{"formula": "phosphosilicate glass with one P to eight Si (modelled as Si32P4O74)", "case": "reaction P=O + H2 → P(H)-OH of one molecule with one P=O bond, at one 1.45 Å bond picked for a low product, with the attacked P bonded to 4 O, and the double bond's O to 1 P", "xc": "PBE0-D3(BJ) on r²SCAN+rVV10 geometries", "remark": "not checked against measurements; the glass is a bond-switching model", "energy of the molecule beside the bond before it reacts (relative to the free gas and the empty glass) [eV]": -0.11}
{"formula": "GeSe (amorphous)", "case": "reaction Ge-Se + HF → Ge-F + H-Se of one molecule with one Ge-Se bond, for a single 2.37 Å bond selected for its low transition-state energy, attacked Ge coordinated by 2 Se and 2 Ge, leaving Se by 2 Ge, Ge–Se–Ge angle 113°", "xc": "r²SCAN on r²SCAN+rVV10 geometries", "remark": "not checked against measurements; a learned potential made the glass", "energy of the molecule beside the bond before it reacts (relative to the free gas and the empty glass) [eV]": -0.23}